PET-OMat-S (machine-learned potential) predicts that VW2GeSi5 (#107) has a bulk modulus B of 189 GPa.

DFT-PBE gives CoAl2 (#65) a bulk modulus B of 148 GPa.

GFN1-xTB (tight binding) predicts that Al4PAs3 (Pc) has a bulk modulus B of 68 GPa.

PET-OMAD-S (machine-learned potential) gives Sn2GeSi7 (R3m) a bulk modulus B of 71 GPa.

PET-OMat-S (machine-learned potential) predicts that PtAg2Cu3 (#99) has a bulk modulus B of 130 GPa.

GFN1-xTB (tight binding) predicts that Al5PAs3Sb (Cm) has a bulk modulus B of 69 GPa.

DFT (LDA) gives SnSi5 (P3m1) a bulk modulus B of 83 GPa.

SevenNet-l3i5 (machine-learned potential) predicts that NaYPd10 (#191) has a bulk modulus B of 125 GPa.

DFT-r2SCAN predicts that beta-cobalt metal has a bulk modulus B of 210 GPa. Measurements on it find a bulk modulus of 187 GPa (fcc).

DFT-PBE gives rock-salt aluminium arsenide a bulk modulus B of 83 GPa. In experiments on AlAs (zincblende, F-43m), the bulk modulus is 77 GPa.

DFT-r2SCAN predicts that ZrSc3N4 (#221) has a bulk modulus B of 229 GPa.

vdW-DF-cx predicts that ordered Cd0.5Zn0.5Se (#156) has a bulk modulus B of 57 GPa.

vdW-DF2 predicts that elemental ruthenium (Ru) (#225) has a bulk modulus B of 236 GPa. In experiments on Ru (P63/mmc), the bulk modulus is 320.8 GPa (300 K).

GFN1-xTB (tight binding) predicts that Ga5PAs4 (I-4m2) has a bulk modulus B of 58 GPa.

SevenNet-l3i5 (machine-learned potential) gives WHfCN (P4/mmm) a bulk modulus B of 273 GPa.

Stillinger-Weber (force field) gives Hg5S4Se (I-4m2) a bulk modulus B of 65 GPa.

SevenNet-0 (machine-learned potential) gives HfNbN2 (#187) a bulk modulus B of 292 GPa.

SevenNet-l3i5 (machine-learned potential) predicts that ScNbSiGe (#26) has a bulk modulus B of 144 GPa.

MACE-MPA-0 (machine-learned potential) predicts that ordered In0.5Ga0.5AlO3 (#146) has a bulk modulus B of 195 GPa.

SevenNet-l3i5 (machine-learned potential) gives HfGe2SiO8 (#3) a bulk modulus B of 215 GPa.

DFT-PBE gives ordered LiTa0.5Nb0.5O3 (#148) a bulk modulus B of 143 GPa.

EAM (force field) gives Co2Ag3 (#166) a bulk modulus B of 143 GPa.

SevenNet-0 (machine-learned potential) predicts that TaCdSe2 (#187) has a bulk modulus B of 55 GPa.

DFT-PBEsol gives NbMo3 (#65) a bulk modulus B of 256 GPa.

PET-OMat-S (machine-learned potential) predicts that cadmium tin nitride (CdSnN2) (#115) (on the lattice of ZnSnN2) has a bulk modulus B of 217 GPa.

DFT-PBE predicts that LiIn3 (#221) (on the lattice of YIn3) has a bulk modulus B of 26 GPa.

rigid-ion Morse (force field) gives Ba3Zr2SnO9 (P4/mmm) a bulk modulus B of 171 GPa.

MACE-MPA-0 (machine-learned potential) predicts that La2GaYO6 (R-3) has a bulk modulus B of 123 GPa.

DFT-PBEsol predicts that PbCl2 (Fm-3m) has a bulk modulus B of 44 GPa. In the lab, PbCl2 (Pnma) shows a bulk modulus of 34 GPa.

MACE-MPA-0 (machine-learned potential) predicts that KFeSSe (#9) (remark: not the ground state) has a bulk modulus B of 19 GPa.

PET-OMat-S (machine-learned potential) predicts that MgTl2C2 (#164) has a bulk modulus B of 54 GPa.

SevenNet-0 (machine-learned potential) gives L12 TiPt3 a bulk modulus B of 235 GPa.